According to PBEsol, Mn2Fe4CdSn (R-3m) has a magnetic moment per atom of 1.84 μB per atom.

At the PBE level, Mn4O3S3 (R32, No. 155) (under biaxial strain of +1.5% in the (0001) plane) shows a magnetic moment per atom of 0.00 μB per atom.

At the LAK level, SbFeO2F2 (C2/c) shows a magnetic moment per atom of 0.00 μB per atom.

At the PBE level, CoAl (R-3m) (+1.5% uniaxial strain along [11-20], other dimensions held) shows a magnetic moment per atom of 0.33 μB per atom.